B6 Hf2 Mg1 [P6/mmm, hexagonal] was studied in LDA, where its mean density of states in a window of roughly ±0.2 eV centred on EF equals 0.158 states/eV per atom. Within AM05, B2 Co2 Ta1 [I4/mmm, tetragonal] ((110) plane strained biaxially by -2.25%, remaining dimensions unchanged) is found to have a mean density of states in a window of roughly ±0.2 eV centred on EF of 0.553 states/eV per atom, an energy relative to the unstrained structure of 25.53 meV atom⁻¹ and an average of the two in-plane principal stresses (tension taken as positive) of -20.35 GPa.